At the LAK on r2SCAN geometries level, an In atom (bonded to 6 O at 2.02 to 2.30 Å) in amorphous InGaZnO4 cooled from the melt at 270 K/ps (undefected host, quenched structure no. 3) (remark: such values missed their lab check, which had only other elements; a learned potential made the glass; the sign means little, as η is near 1) shows a nuclear quadrupole interaction constant C_Q(¹¹⁵In) of 283 MHz.